Computed values

SnTi<sub>3</sub>O<sub>7</sub> in No. 11, Ag on the Sn site, 1 in 4 by DFT (r2SCAN) (remark: doubtful) => calculated widest gap near the Fermi level 0.822 eV, calculated gap between filled and empty levels 0.214 eV
LiTaCoAl in F-43m, neutral Li-on-Ta antisite, 32-atom cell by PBEsol+SOC (remark: doubtful: the moment doesn't fit the electron count, so bands are partly filled on this k-mesh) => net spin moment of the cell 2.175 μB, largest spin moment on one atom 0.237 μB, largest orbital moment on one atom, in size 0.014 μB
Pd<sub>2</sub>Te<sub>2</sub>SeS in No. 156 by r2SCAN+D3(BJ) => lattice constant a 3.859 Å, lattice constant c 9.795 Å, density 7.612 g/cm³, mean distance to the nearest neighbour 2.577 Å, mean spacing of the layers 9.794 Å
lanthanum vanadate in No. 88, (001) surface plane, 11.9 Å film by DFT (r2SCAN) => surface energy 0.73 J/m2
BaZrN<sub>2</sub>, (100) thin film, about 10 Å thick by DFT (PBEsol) => ionization energy 2.72 eV
tiemannite (mercury selenide) by M08-HX => calculated widest gap near the Fermi level 2.151 eV, calculated gap between filled and empty levels 2.151 eV; vs expt.: band gap = 0.0 eV (zero-gap material)
V3Rh5 in Amm2, neutral V-on-Rh antisite (site 3 of 3), 32-atom cell, Rh-rich by r2SCAN-L (remark: doubtful: it includes the strain energy of another functional's geometry) => formation energy 1.78 eV
Nb2WMo in P4/mmm, neutral Nb-on-W antisite, 32-atom cell, from the pure elements by rev-vdW-DF2 (remark: doubtful: it includes the strain energy of another functional's geometry) => formation energy 0.00 eV
BaCo<sub>2</sub>Ge<sub>2</sub> in No. 139, (100) surface plane, 4.0 Å film by MS0 => density of states within about 0.2 eV of the Fermi level 0.436 states/eV per atom, largest spin moment on one atom 1.228 μB
Sc2S3, Bi substituting for S (3-fold site) in a sheet, 1 in 21 by DFT (PBEsol) => substitution energy 3.67 eV
Co<sub>3</sub>Ga<sub>2</sub>Ge in No. 65 by DFT (PBEsol) => density of states within about 0.4 eV of the Fermi level 0.575 states/eV per atom, spin polarisation near the Fermi level 16.79 %, largest spin moment on one atom 0.540 μB
RhPdAu7 in Imm2 by DFT (r2SCAN) => density 17.43 g/cm³, mean distance to the nearest neighbour 2.842 Å, lattice constant a 4.044 Å, lattice constant b 8.625 Å, lattice constant c 8.675 Å, mean distance from Pd to its 12 nearest neighbours 2.871 Å
Ca<sub>2</sub>Ag<sub>2</sub>Al<sub>3</sub>Ga<sub>3</sub> in No. 5 by PET-MAD-S 1.6 (machine-learned potential) => bulk modulus 66 GPa
TaNbCN in No. 156, P on the C site, 1 in 9 by DFT (PBEsol) => substitution energy 0.37 eV
MnFe<sub>2</sub>B in No. 82, (110) surface plane, 11.8 Å film by DFT (PBEsol) (remark: doubtful) => density of states within about 0.2 eV of the Fermi level 1.059 states/eV per atom, spin polarisation near the Fermi level 6.26 %, largest spin moment on one atom 2.750 μB
IrRhZnAl in No. 216 by hybrid DFT (HSE06) => calculated band gap 0.00 eV